Simulation summary

- CoGa2 in No. 63, (001) surface plane, t_film = 22.4 Å: hybrid DFT (HSE06) calculated VBM–CBM gap 0.00 eV
- Bi3CrPd12 in No. 123, neutral missing Pd atom (VPd) (site 1 of 5), relative to the pure elements, supercell of 32 atoms: DFT (PBEsol) formation energy 1.85 eV
- Fe3MnSi4 in No. 146: HISS density of states within about 0.4 eV of the Fermi energy 0.260 states/eV per atom, spin polarisation near the Fermi level -38.08 %, largest atomic spin magnetic moment 2.958 μB
- Cl6MgRbRh in No. 149, (11-20) surface plane, t_film = 6.2 Å: DFT (r2SCAN) calculated VBM–CBM gap 1.30 eV
- Ru3Sn7 in Im-3m, Fe substituting for Sn (7-fold site), 1 in 28: DFT (LDA) (remark: doubtful: it includes the strain energy of another functional's geometry) substitution energy 2.17 eV
- Mg5O6Zn in No. 115, (110) surface plane, t_film = 11.9 Å: HSEsol calculated VBM–CBM gap 3.39 eV
- rock-salt scandium nitride in No. 225, Pb atom occupying a Sc lattice site (PbSc), substituted fraction x = 1/16: DFT (PBEsol) density of states within about 0.4 eV of the Fermi energy 0.119 states/eV per atom
- Nb6Ni7 in No. 166, (10-11) surface plane, t_film = 12.4 Å: vdW-DF2 density of states within about 0.2 eV of the Fermi energy 1.154 states/eV per atom
- F6MgMn2 in No. 148, (0001) surface plane, t_film = 5.1 Å: DFT (r2SCAN) magnetic moment per atom 1.11 μB per atom
- Hf5S6Se2Te2 in No. 8, vanadium atom occupying a Hf lattice site (next to 4 S, 1 Se and 1 Te), substituted fraction x = 1/10: vdW-DF2 (remark: doubtful: the moment doesn't fit the electron count, so bands are partly filled on this k-mesh) net μ_spin per cell 2 μB, largest atomic spin magnetic moment 1.735 μB
- CaCu6Sb4 in No. 143, neutral missing Sb atom (VSb) (7-fold site), relative to the pure elements, supercell of 33 atoms: DFT (LDA) (remark: doubtful: it includes the strain energy of another functional's geometry) formation energy 1.09 eV
- WMnFeAl in F-43m, neutral Mn-on-W antisite, 32-atom cell: DFT (PBEsol) density of states within about 0.4 eV of the Fermi energy 0.662 states/eV per atom, spin polarisation near the Fermi level 11.11 %, net μ_spin per cell 1.7 μB, largest atomic spin magnetic moment 2.346 μB
- Ag11CaZn in No. 2, neutral antisite Zn on the Ag sublattice (ZnAg) (next to 12 Ag, 1 Ca and 1 Zn), relative to the pure elements, supercell of 26 atoms: DFT (r2SCAN) formation energy 0.10 eV
- CaLaPt4Sn2 in No. 187, Sb atom occupying a Sn lattice site (SbSn), substituted fraction x = 1/8: PET-OMat-S (machine-learned potential) substitution energy 0.13 eV
- YTi2S4I in P4/mmm, (101) surface, 4.1 Å film: PET-OMAD-S (machine-learned potential) surface energy per unit area 0.34 J m-2
- Cl6K2S in No. 12: hybrid DFT (HSE06) mean atomic volume 26.5 A^3/atom